DFT results

Q: What does HISS give for nitrogen substituting for oxygen in monoclinic HfO₂ in P2₁/c, No. 14 (O sublattice position coordinated by 3 Hf atoms, mean separation 2.08 Å, total spin magnetization 1 μB (charge state +2), 0 μB (charge state +1), metastable state of the +2 defect) (remark: one charge is never the lowest (negative U))?
A: The total mass-weighted distortion ΔQ (+2/+1) is 2.74 amu^½ Å and the peak atomic displacement for the +2/+1 charge-state pair is 0.17 Å.

Task: estimate the HSE06 result for rhenium substituting for silicon in β-Si₃N₄ (total magnetic moment 1 μB for q = -4 and 2 μB for q = -5, metastable configuration at q = -5) (remark: one charge is never the lowest (negative U); an unsure charge correction; one charge would lose its carrier to a band).
Answer: total mass-weighted distortion ΔQ (-4/-5) 4.14 amu^½ Å and peak atomic displacement for the -4/-5 charge-state pair 0.53 Å

Task: estimate the HSE06 result for indium substituting for silicon in 4H-SiC (Si_h site, net magnetic moment 1 μB when the charge is 0 and 0 μB when it is -1).
Answer: total mass-weighted distortion ΔQ (0/-1) 0.71 amu^½ Å and peak atomic displacement for the 0/-1 charge-state pair 0.06 Å

Q: What does DD-r²SCAN give for S on Si's site in diamond cubic Si in Fd-3m (net spin 0 μB at charge +2 and 1 μB at charge +1)?
A: The total mass-weighted distortion ΔQ (+2/+1) is 0.43 amu^½ Å and the peak atomic displacement for the +2/+1 charge-state pair is 0.02 Å.

Q: What does HISS give for lithium substituting for gallium in wurtzite GaN (total magnetic moment 1 μB for q = -1 and 0 μB for q = -2)?
A: The total mass-weighted distortion ΔQ (-1/-2) is 1.93 amu^½ Å and the peak atomic displacement for the -1/-2 charge-state pair is 0.28 Å.